Computed values

MgCdGe2As4 (space group I-4)
functional: WC
calculated band gap Eg: 0.20 eV

CuGeNO (space group Pmc2_1)
functional: DFT (r2SCAN)
ε∞ (isotropic average): 5.137
direction-averaged n(0): 2.267

Ge4PbC3 (space group P3m1), with the lattice vectors of Ge4SnC3
functional: DFT-PBEsol
remark: without LO-TO splitting
highest-frequency Γ mode without LO–TO splitting: 838 cm^-1

GaSn3C3N (space group Pm)
functional: B3PW91
calculated direct gap Eg,dir: 1.734 eV

Ca3AgMg2 (space group P4/mmm)
functional: DFT-PBEsol
bulk modulus B0: 30 GPa

CsRb2Br3 (space group P-3m1)
functional: PET-MAD-S 1.6 (machine-learned potential)
bulk modulus B0: 12 GPa

Cu4Co4Pt2MnNi (space group I4/mmm)
functional: DFT-PBEsol
electronic density of states near the Fermi level (within about 0.4 eV): 0.952 states/eV per atom
electron spin polarization in an energy window around EF: -59.30 %
Hill-averaged shear modulus GH: 92.13 GPa
isotropic Young's modulus in the Voigt–Reuss–Hill (VRH) scheme: 239.8 GPa
max. Γ phonon freq. (computed cell): 271.7 cm^-1
largest atomic spin magnetic moment: 3.502 Bohr magnetons

TiPt2 (space group Cmcm)
functional: hybrid DFT (HSE06)
electronic density of states near the Fermi level (within about 0.2 eV): 0.583 states/eV per atom

Y2ZnNi3 (space group R-3m)
functional: hybrid DFT (HSE06)
remark: without LO-TO splitting
highest-frequency Γ mode without LO–TO splitting: 254 cm^-1

TiSTe (space group P6_3mc)
functional: r2SCAN+rVV10
formation enthalpy: -1.23 eV atom⁻¹

TiAg (space group Pmma)
functional: LAK
net magnetic moment μ: 0.65 μB per atom

Sn2GeSi2 (space group R-3m)
functional: MS2
average volume per atom: 25.9 Å³/atom

TiTe (titanium(II) telluride) (space group P-6m2)
functional: revTPSS
electronic density of states near the Fermi level (within about 0.2 eV): 0.301 states/eV per atom
avg. Fermi velocity vF: 2.126 10⁵ m/s

LaPtGe2Sn (space group I4mm)
functional: hybrid DFT (HSE06)
lowest zone-center optical phonon frequency (negative if imaginary): 61.16 cm^-1

MnSi4 (space group Im-3m)
functional: OFR2
net magnetic moment μ: 0.29 μB per atom

PbZn4SSe4 (space group R3m)
functional: DFT-PBEsol
calculated band gap Eg: 0.39 eV

FeNi7 (space group Fm-3m), with the lattice vectors of FePd7
functional: PBEsol+SOC
electronic density of states near the Fermi level (within about 0.2 eV): 1.709 states/eV per atom
largest atomic spin magnetic moment: 3.171 Bohr magnetons
largest orbital moment magnitude on any atom: 0.096 Bohr magnetons

HfTe2 (space group P-3m1), at 1 GPa
functional: optB88-vdW
remark: without LO-TO splitting
highest-frequency Γ mode without LO–TO splitting: 182 cm^-1

CaBiSe3 (space group C2/m), with the lattice vectors of BaBiSe3
functional: DFT (r2SCAN)
remark: without LO-TO splitting
highest-frequency Γ mode without LO–TO splitting: 215 cm^-1

LuFClI (space group R3m)
functional: HSE06+D3(BJ)
single-crystal elastic constant C33: 36.54 GPa
single-crystal elastic constant C44: 9.20 GPa
Voigt-Reuss-Hill Poisson ratio ν_VRH: 0.290

SnSi6C (space group Pm), (100) plane strained biaxially by -0.75%
functional: WC
average volume per atom: 18.2 Å³/atom

NaIrS2 (space group R-3m)
functional: DFT-PBEsol
calculated band gap Eg: 0.93 eV

Mg2Al2S3Te2 (space group P-3m1), (0001) plane strained biaxially by -0.8%
functional: MACE-MPA-0+D3(BJ) (machine-learned potential)
strain energy: 1.098 meV per atom
average in-plane normal stress (+ tensile, − compressive): -0.947 GPa

HfGe (space group Fm-3m)
functional: DFT-PBEsol
formation enthalpy: -0.65 eV atom⁻¹